First-principles data

compound; symmetry; case; method; result
Mg3F2Br4; I4/mmm; -1.2% biaxial strain in the (001) plane; RPBE; "directionally averaged hole effective mass (harmonic mean) 1.582 m₀; E_strained − E_unstrained 1.472 meV atom⁻¹; average in-plane stress (tensile positive) -0.639 GPa"
lithium metaplumbate (Li₂PbO₃); Cmc2₁, no. 36; -; DFT (LDA); directionally averaged hole effective mass (harmonic mean) 1.564 m₀